DFT results

amorphous Si3N4 with NH2 and NH surface densities of 4.3 and 4.3 nm⁻², respectively, surface Si atom (bonded to H and 3 N; 2.2 Å below the adsorbate-free surface's top heavy atom) beside reacted SiHMe3 (split into C3H9Si (on N) and H (on Si)), at a coverage of 0.86/nm² / HSE06 ΔSCF on r2SCAN+rVV10 geometries (remark: its lab check passed, but had no case like this; one small patch, and a learned potential made the glass; the surface is metastable, as it has a lower form; other products may be lower) / silicon 2p3/2 ionisation energy referred to the adsorbate-free surface's vacuum level after calibration against a single measured line: 104.73 eV / binding energy offset of the silicon 2p3/2 photoemission peak from the substrate's own peak: -0.54 eV
amorphous InGaZnO4 (cooled at 3 K/ps), O atom (bonded to 1 In, 1 Ga and 2 Zn; 2.91 Å from the defect) at an O vacancy (charge 0; the missing O was bonded to 3 In and 1 Zn; nearest metals In at 1.4 Å, In at 2.0 Å, In at 2.7 Å, Zn at 2.7 Å and Ga at 3.1 Å) / HSE06 on r2SCAN geometries (remark: such values missed their lab check; a learned potential made the glass; it may ionize in a larger cell; the sign means little, as η is near 1) / ¹⁷O C_Q: 2.49 MHz
bond scission in a free MgCl(SH) molecule to form MgCl and SH / PBE0-D3(BJ)//ωB97X-D3(BJ) (remark: not checked against measurements) / BDE at 0 K: 3.42 eV
a single Pt adatom on Si(111), with one H on each top Si atom, including any reaction with the surface / HSE06+D3(BJ)//r2SCAN+rVV10 (remark: the same calculation in r2SCAN+rVV10 missed its lab check; it reacts with the surface, and a lower structure may well be missing) / Eb = E_slab + E_atom − E_slab+atom: 4.29 eV
clean GaAs(001)-c(4×4)β, reaction H2(g) → H* + H* (dissociative adsorption) at the two atoms of one dimer (bare As and bare As), the dimer is the middle one of its block, 1.28 nm² cell / r2SCAN+rVV10 (remark: this method missed its lab check on barriers) / activation barrier from the adsorbed state: 2.12 eV / ETS − E(separated reactants): 2.09 eV / overall activation energy, largest rise from any state to a later one: 2.12 eV
tantalum hemicarbide (P-3m1), H(i) diffusion, at the energy maximum along the (001) in-plane migration path, H 3-fold coordinated by Ta / r²SCAN / shortest H-Ta interatomic distance: 1.80 angstrom / separation of the hydrogen atom from the closest ideal H-neighboring tantalum lattice site: 1.72 angstrom / H jump distance: 1.88 angstrom
bare (110)-oriented molybdenum surface, Ru atom (bonded to 6 C, and to 4 Mo of the surface) of intact adsorbed Ru(EtCp)2, at a coverage of 0.89/nm² / RPBE ΔSCF on r2SCAN+rVV10 geometries (remark: not checked against measurements; partly dissociated, with a bond stretched by over 18%; less sure for a transition metal in a compound) / core-level Ru 3d5/2 binding-energy shift (relative to Ru bonded to 10 C in gaseous Ru(EtCp)2, after adding the adsorbate-free surface's work function): -1.26 eV
bare (0001)-oriented cobalt surface, ordered monolayer of the phosphonic acid C4H11O3P (R-PO(OH)2 → RPO3H* + ½ H2, R = butyl) / optB88-vdW on rev-vdW-DF2 geometries (remark: not checked against measurements; a small difference, which magnifies errors) / differential reaction energy per molecule from 3.17 to 3.81 molecules/nm² (negative = favorable): -2.1 eV / differential reaction energy per molecule from 3.81 to 4.76 molecules/nm² (negative = favorable): -2.6 eV
amorphous TiO2 with 4.1 OH per nm², reaction O-H* + Ru(EtCp)2 → O-Ru(EtCp)* + EtCpH (Ru(EtCp)2 = bis(ethylcyclopentadienyl)ruthenium) at a full inhibitor layer of pyridine (bound by pyridine + H* → C5H6N*; 1.4 per nm²), less one molecule per cell,, 1.46 nm² cell, gas at 10 Pa / transition-state theory on r2SCAN+rVV10 (remark: not checked against measurements; one patch of a glass that a learned potential made; with estimated vibrations) / log10 k in s⁻¹ for the product desorption step at 250 °C: 10.0 / log10 of the reactive sticking probability at 250 °C: -13.3
amorphous phase of SiO2, reaction Si-O + HF → Si-F + H-O of one molecule with one Si-O bond, one bond chosen as representative, 1.63 Å long, coordination 4 O at the attacked Si and 2 Si at the leaving O, angle at that O 128° / rev-vdW-DF2 on r2SCAN+rVV10 geometries (remark: not checked against measurements; a learned potential made the glass) / energy of the molecular precursor state relative to the gas-phase molecule plus the empty glass: -0.35 eV
Al3Y (P63/mmc) / r2SCAN + defect scattering theory (remark: not checked against measurements; this defect holds the excess only above a site fraction of about 9e-10 at 400 °C) / ρ0 per at.% excess Y (dilute limit, Y_Al antisites): 44.7 micro-ohm cm
a 4-layer stack of WS2 in AbA BcB CaC AbA stacking, sites lettered from the bottom, anions in capitals / r2SCAN+rVV10 (remark: not checked against measurements) / valence band edge Ev at the zone centre relative to the vacuum above the top surface: -5.419 eV / layer-projected weight of the valence band maximum (VBM) on layer 1 from the bottom: 5 % / layer-projected weight of the valence band maximum (VBM) on layer 2 from the bottom: 29 % / layer-projected weight of the valence band maximum (VBM) on layer 3 from the bottom: 48 % / layer-projected weight of the valence band maximum (VBM) on layer 4 from the bottom: 18 % / energy of the conduction band bottom at K with the top-side vacuum level set to zero: -4.150 eV
TiAl (P4/mmm), L10 structure, in tension along [001], other stresses relaxed / r²SCAN / elastic strain energy per atom under a tensile strain of 1%: 0.7 meV/atom / elastic strain energy per atom under a tensile strain of 2.5%: 4.1 meV/atom / elastic strain energy per atom under a tensile strain of 5%: 16.2 meV/atom / elastic strain energy per atom under a tensile strain of 7.5%: 35.9 meV/atom / elastic strain energy per atom under a tensile strain of 10%: 62.2 meV/atom / elastic strain energy per atom under a tensile strain of 12.5%: 94.5 meV/atom
bare NiSi(010), in the setting Pnma, whose b is the shortest axis, Si atom (in SiH3; bonded to 3 H, and to 2 Ni and Si of the surface) of reacted SiH4 (split into SiH3 (on Ni and Si) and H (on Si)), coverage 0.89 per nm² / r2SCAN ΔSCF on r2SCAN+rVV10 geometries (remark: not checked against measurements; the thin slab distorts; the surface is metastable, as it has a lower form; other products may be lower) / XPS chemical shift of Si 2p3/2 vs. Si bonded to 4 H in SiH4(g) (adsorbate-free surface work function added): -2.24 eV / Si 2p3/2 BE shift due to initial-state effects, relative to Si with bonds to 4 H in SiH4 vapor, with the adsorbate-free surface's WF added: 1.42 eV / relaxation contribution to the Si 2p3/2 chemical shift relative to Si bonded to 4 H in the free SiH4 molecule, after addition of the adsorbate-free substrate's work function: -3.66 eV
Rh_6 cluster on the clean m-HfO2(-111) surface, most favorable adsorption geometry found, cluster unreacted with the surface / r2SCAN+rVV10 (remark: this method missed its lab check) / E_f/atom, referenced to the bulk metal: 1.88 eV / binding energy per atom relative to free atoms (positive = bound): 3.90 eV / dissociation energy into adsorbed 4-atom and 2-atom clusters: 1.83 eV / dissociation energy into adsorbed 3-atom and 3-atom clusters: 2.28 eV
amorphous phase of In2O3, reaction In-O + HF → In-F + H-O of one molecule with one In-O bond, for one 2.18 Å In–O linkage taken as typical, its attacked In having 6 bonds to O and its outgoing O bridging 4 In at 102°, 104° and 128° to the linkage / r2SCAN+rVV10 (remark: a learned potential made the glass) / calculated band gap at Γ of the host cell before the molecule is added: 1.03 eV
OH-terminated 4H-SiC(0001) (one OH per surface Si) with 12.2 OH/nm² replaced by F, removal of one surface atom as SiF4(g), A = 0.98 nm² per surface cell / RPBE//r2SCAN+rVV10 (remark: not checked against measurements; a rebuilt layer, which a real surface needn't reach; an upper bound; on the hexagonally stacked one of this polytype's two terraces; the starting surface has a lower form) / ΔE_removal at the most favorable site found, with any ligands drawn from the surface: 7.59 eV
Ru (0001), bare, reaction Hf(OiPr)4 → C12H27HfO4* + H* (by C-H scission; Hf(OiPr)4 = tetraisopropoxohafnium) at a full inhibitor layer of butanethiol (bound by BuSH → C4H9S* + ½ H2; 5.7 per nm²), less one molecule per cell,, slab cell with a surface area of 1.57 nm² / r2SCAN+rVV10 (remark: not checked against measurements) / energy of the adsorbed products relative to the separated reactants: -0.30 eV
germanium, vacancy, at the measured lattice, charge -3, spin 1/2, about C1 symmetry, nucleus: Ge with 4 Ge at 2.46 to 2.53 Å, 2.53 Å from the atom with the most spin / r2SCAN on HSE06 geometries (remark: probably depends on the cell's size; sensitive to the k-mesh) / net unpaired spin inside the atomic Voronoi polyhedron: 0.057 electrons
HZO (P2_1), Sb-on-Hf substitution, ordered phase of the alloy / r2SCAN with HSE06 band edges (remark: this method missed its lab check on levels) / ZPL for capture of a valence-band hole (initial charge state -1): 2.95 eV / E_rel (h⁺ capture at q = -1): 1.00 eV / average phonon energy ⟨ħω⟩ for hole trapping at a defect of charge -1: 64 meV / Huang–Rhys factor (lower bound) for hole capture in the -1 charge state: 15.6 / classical barrier for nonradiative hole capture in charge state -1: 0.96 eV / PL band width W(300 K) for hole capture by the -1 state: 0.65 eV
clean (111)-oriented copper surface, one impact of a neutral 50 eV Ar atom, incidence ⊥ surface, two top-layer Cu atoms 0.71 and 1.90 Å off the incident axis, slab T = 0 K, depth from the top host atom (+ below, − above) / r2SCAN molecular dynamics (remark: one trajectory, not a mean) / Ek(slab) after 24.3 fs: 20.45 eV / Ek(slab) after 33.5 fs: 26.02 eV / Ek(slab) after 62.9 fs: 26.44 eV / Ek(slab) after 77.8 fs: 23.26 eV / Ek(slab) after 91.1 fs: 18.11 eV / Ek(slab) after 117.7 fs: 13.87 eV
gas-phase MoO(OH) fragmenting into Mo(OH) and atomic oxygen / r2SCAN-D4//ωB97X-D3(BJ) (remark: not checked against measurements) / BDE at 0 K: 6.68 eV
surface-hydroxylated (0001) α-Al2O3 (areal density of bridging OH = 15.3 nm⁻²), Al atom (bonded to Cl, and to O of the surface) of intact adsorbed AlCl, at a coverage of 0.73/nm² / HSE06 ΔSCF on r2SCAN+rVV10 geometries (remark: its lab check passed, but had no case like this; partly dissociated, with a bond stretched by over 18%) / binding energy offset of the aluminum 2p3/2 photoemission peak from the substrate's own peak: 0.16 eV
first intermediate in the aqueous cleavage of the Si-Si bond of Si(OH)3-SiH3 (a cluster model of silicon) by F⁻ with NH4⁺, 3 further explicit waters, etchant at 1 mol/L, its parts already together, associative path; at this point: adduct / B3LYP-D4/C-PCM / Si–Si_LG distance (LG: leaving group): 2.358 angstrom / internuclear separation R(Si–F) of the new bond: 1.791 angstrom / ∠(new bond, bond to LG): 86 °
monoclinic zirconia (P2_1/c), Re-on-Zr substitution, spin state with total moment 2 μB for defect charge -1 and 1 μB for defect charge -2, metastable form of the defect at charge -1 / HISS (remark: one charge is never the lowest (negative U); the spin is unsure; this method missed its lab check) / ε(-/2-) − Ev: 5.81 eV / Ec − ε(-/2-): 0.33 eV
gaseous Rh(EtCp)2, name: bis(ethylcyclopentadienyl)rhodium / binary-encounter-Bethe (BEB) theory on Hartree-Fock orbitals with an ωB97M-V threshold (remark: not checked against measurements; Hartree-Fock's electronic state may differ from DFT's) / 50 eV total electron ionisation (EI) cross-section: 35.6 Å² / 70 eV total electron ionisation (EI) cross-section: 37.7 Å² / 100 eV total electron ionisation (EI) cross-section: 36.8 Å² / 200 eV total electron ionisation (EI) cross-section: 29.3 Å² / 500 eV total electron ionisation (EI) cross-section: 17.3 Å² / 1000 eV total electron ionisation (EI) cross-section: 10.5 Å²
the reaction Rh(Cp)* → Rh* + (Cp)* on Al/Rh-terminated RhAl(110) / rev-vdW-DF2 (remark: this method missed its lab check; a much lower path may exist; DFT didn't follow the whole path) / activation energy (Ea) relative to the adsorbed reactant state: 1.86 eV
loss of one I atom from adsorbed CH3CH2I to the Ir(111) surface, leaving C2H5* and I* / harmonic transition-state theory on r2SCAN+rVV10//rev-vdW-DF2 (remark: the same calculation in rev-vdW-DF2 missed its lab check on barriers; further bonds break past the saddle) / log10 of the forward rate constant in s⁻¹ at 200 °C: 11.3 / log10 of the forward rate constant in s⁻¹ at 300 °C: 11.6 / log10 of the forward rate constant in s⁻¹ at 400 °C: 11.8 / base-10 logarithm of the per-site reverse rate constant in s⁻¹ at 300 °C and unit coverages: -0.8 / log10 of the reaction probability per gas-surface collision at 300 °C: 0.0
In-doped wurtzite GaN with In on 50% of cation sites, zero pressure, one Ga24In24N48 SQS / LDA (remark: not checked against measurements) / static k value perpendicular to the c-axis at fixed strain: 11.82 / static dielectric constant along c at fixed strain: 13.03
wurtzite CdS (P63mc), N on S's site / r2SCAN+rVV10 with HSE06 band edges (remark: such peaks were too low in GaN; this method missed its lab check on levels) / luminescence band maximum for radiative capture of an electron by the defect with charge 0: 1.40 eV
gas-phase reaction Ru(tmm)(CO)2 + SiH3NHSiH3 → RuH(N(SiH3)2)(tmm)(CO)2, second reactant: a molecular model of an imide bridge; surface modeled: silicon nitride; tmm: trimethylenemethane / transition-state theory with Eckart tunneling on r2SCAN-D4//ωB97X-D3(BJ) (remark: not checked against measurements; in ωB97M-V at 300 °C it's limited by the product's own Gibbs energy, so only an upper bound; the pair has a much lower bound form, so the molecule may stay on the site instead; a species has a lower, rearranged form; needs a change of spin, so may be far slower; a species is a high-lying triplet, not what would really form) / log10 k_HPL (singlet pathway, T = 100 °C, k in cm³/molecule/s): -33.1 / log10 k_HPL (singlet pathway, T = 200 °C, k in cm³/molecule/s): -29.0 / log10 k_HPL (singlet pathway, T = 300 °C, k in cm³/molecule/s): -26.2 / log10 k_HPL (singlet pathway, T = 400 °C, k in cm³/molecule/s): -24.3
L12 ScPd3 (Pm-3m), r2SCAN structure / LAK / ⟨vF⟩: 6.60 ×10⁵ m/s